PBE+D3(BJ) run on TaZr₂HfSe₈ (P2/m, monoclinic), -3.6% uniaxial strain along [001] finished: D(E) averaged from about 0.4 eV below to about 0.4 eV above E_F = 0.289 states/eV per atom, E_strained − E_unstrained = 6.113 meV atom⁻¹, axial stress under uniaxial loading (tensile positive) = -2.441 GPa
DFT-PBEsol run on IrW₃Ti₄Si₈ (Pm, monoclinic), +2% uniaxial strain along [010] finished: D(E) averaged from about 0.4 eV below to about 0.4 eV above E_F = 0.605 states/eV per atom, E_strained − E_unstrained = 2.599 meV atom⁻¹, axial stress under uniaxial loading (tensile positive) = 3.286 GPa